First-principles data

r²SCAN+rVV10 shifted to the HSE06 gap run on ordered Mg0.75Hg0.25Se (P-43m) finished: long-wavelength limit of the optical refractive index n_∞ = 2.30, high-frequency relative permittivity = 5.29, n(589 nm) = 2.51, direct absorption onset at α = 1 μm⁻¹ = 2.35 eV, calculated blueshift of the absorption onset from the bandgap = 0.02 eV, direct absorption onset at α = 10 μm⁻¹ = 3.04 eV
r²SCAN+rVV10 run on YLa3K4Te8 (R-3m) finished: EFG tensor eigenvalue V_zz for La = 1.95 ×10²¹ V/m², EFG asymmetry (La) = 0.22, La quadrupolar coupling constant C_Q (absolute value) = 9.71 MHz, highest pure quadrupole resonance frequency of lanthanum = 2.07 MHz, EFG tensor eigenvalue V_zz for Y = 0.182 ×10²¹ V/m², EFG asymmetry (Y) = 0.00